Simulation summary

When Ni3AuS4 (R-3m) is calculated with r²SCAN, the shear elastic modulus is 31 GPa and the modulus of elasticity is 84 GPa.
We ran r²SCAN+U on Os2CuO6 (P42/mnm) and found that its shear elastic modulus is 79 GPa and its modulus of elasticity is 212 GPa.
When Ga2Zn3N5 (P-3m1) (treated as non-magnetic) is calculated with r²SCAN, the enthalpy of formation is -0.2 eV atom⁻¹.
We ran r²SCAN on IrBaTe3 (C2/c) and found that its atomic volume is 34 Å^3/atom.